With GGA-PBEsol, we obtain for a neutral Cd vacancy (site 3 of 3) in Cd3Zn4S4Se3 (R3m) (42-atom cell) (remark: doubtful: the moment doesn't fit the electron count, so bands are partly filled on this k-mesh) a net spin magnetic moment per cell of 0.644 μB and a largest single-site spin moment (m_max) of 0.089 μB.
With optPBE-vdW, we obtain for P substituting for N (next to 1 Nb and 5 Ti) in Ti4Nb3C3N4 (I4mm) (25% P) (remark: doubtful: the average over energy may be far from the value at the Fermi level itself, and can even change the other way) a DOS within ~0.4 eV of E_F of 0.426 states/eV per atom.
Calculations on a neutral vacant F site (site 3 of 3) in KFeAgF6 (C2) (27-atom cell, chemical potentials of the pure elements) with r2SCAN+rVV10 (remark: doubtful: the cells may be in different spin or electronic states, so their differences needn't come from the stated change) yield a defect formation energy of 2.45 eV.
With GGA-PBEsol, we obtain for a neutral native Ge interstitial in SnGe3Si6 (I-4m2) (30-atom cell, chemical potentials of the pure elements) a defect formation energy of 2.91 eV.
Calculations on BeHg3TeS3 (Amm2) with GGA-PBEsol yield a shear sound speed (polycrystalline) of 1.649 km/s and a Debye temperature from elastic constants of 190.4 K.
Calculations on the (001) surface plane of LaAlGe2 (Cmcm) (4.7 Å thick layer) with LDA yield a vacuum work function of 4.11 eV.
Calculations on Pb3Cd5S6Te2 (Cm) with r²SCAN yield a lattice constant a of 29.64 Å, a unit cell dimension b of 4.280 Å and a unit-cell edge length c of 7.310 Å.
With LDA, we obtain for K2Na2HgAs2 (R-3m) an effective mass of electrons of 0.21 m_e.
With BEEF-vdW, we obtain for a neutral Cr vacancy in MoCr4 (I4/m) (25-atom cell) (remark: doubtful: the average over energy may be far from the value at the Fermi level itself, and can even change the other way) a DOS within ~0.4 eV of E_F of 0.844 states/eV per atom.
With r²SCAN, we obtain for Cd substituting for Na in NaInGe (F-43m) (1 in 8) an energy of substitution of 1.18 eV.
Calculations on the (100) surface plane of MgTiNi (P4/nmm) (7.5 Å thick layer) with GGA-PBEsol yield a vacuum work function of 3.80 eV.
With HSE, we obtain for substitutional Ca on the Ba site in Ba2Au3SnSb4 (C222) (1-in-6 replacement) an energy of substitution of 1.19 eV.
Calculations on the (010) surface plane of Mg3Zn9Al2 (Immm) (9.5 Å thick layer) with r²SCAN yield a nearest-neighbor distance averaged over all atoms of 2.626 Å, a slab thickness between the outermost nuclei of 8.419 Å and a shortest interatomic contact of 2.528 Å.
Calculations on substitutional B on the C site (site 6 of 6) in GeSiC3 (Cm) (1-in-18 replacement) with r²SCAN yield a lattice constant a of 10.34 Å, a unit cell dimension b of 2.893 Å, a unit-cell edge length c of 7.648 Å, a ⟨d_NN⟩ (dopant site, 3-fold coordination) of 1.742 Å and a volume change per atom of 1.188 %.
With GGA-PBEsol, we obtain for Sc6BiSb2Se3 (C2/m) a ΔH_f of -1.28 eV atom⁻¹.
With HSE, we obtain for In3Ga4AlSb8 (Pm) a theoretical largest gap near E_F of 0.463 eV and a theoretical electronic gap between occupied and empty levels of 0.463 eV.